- tetragonal Sr4Sb2O (#107): PBEsol+D3 (remark: doubtful) average volume per atom 29.0 Å3/atom